{"compound": "monoclinic HfO2", "system": "complex of Sn at the Hf position and an O vacancy (Sn_{Hf}–V_{O}), charge -1, spin 1/2, on the O site with 3 Hf at a mean 2.08 Å, about C1 symmetry, nucleus: Hf with 6 O at 2.03 to 2.24 Å, 3.0 Å from the atom with the most spin", "method": "r2SCAN on HSE06 geometries", "net spin on the atom (in its Voronoi cell) [electrons]": 0.130}
{"compound": "Si", "system": "complex of substitutional Sn and the H interstitial (Sn_{Si}–H_{i}), charge 0, spin 1/2, about C3v symmetry, nucleus: Sn with 4 Si at 2.55 to 2.83 Å, part of the defect and with the most spin", "method": "PBEsol on HSE06 geometries", "remark": "this charge is never the stable one; sensitive to the k-mesh", "net spin on the atom (in its Voronoi cell) [electrons]": 0.169}
{"compound": "alpha-quartz SiO2", "space_group": "P3221", "system": "complex of B at the Si position and the F interstitial (B_{Si}–F_{i}), charge -1, spin 1/2, about C1 symmetry, nucleus: Si with 5 O at 1.64 to 1.84 Å, 1.84 Å from the atom with the most spin", "method": "r2SCAN on HSE06 geometries", "net spin on the atom (in its Voronoi cell) [electrons]": -0.011}
{"compound": "β-Si3N4", "system": "complex of B at the Si position and C at the N position (B_{Si}–C_{N}), charge -1, spin 1/2, on the N site with 3 Si at a mean 1.73 Å, about Cs symmetry, nucleus: Si with 4 N at 1.71 to 1.75 Å, 4.1 Å from the atom with the most spin, mean of 2 alike", "method": "r2SCAN on HSE06 geometries", "net spin on the atom (in its Voronoi cell) [electrons]": 0.002}
{"compound": "4H-SiC", "system": "complex of a C-on-Si antisite and the H interstitial (C_{Si}–H_{i}), 4H polytype, charge 0, spin 1/2, on the hexagonal site of Si, about Cs symmetry, nucleus: C with 4 Si at 1.88 to 1.89 Å, 4.35 Å from the atom with the most spin, mean of 2 alike", "method": "r2SCAN on HSE06 geometries", "net spin on the atom (in its Voronoi cell) [electrons]": 0.018}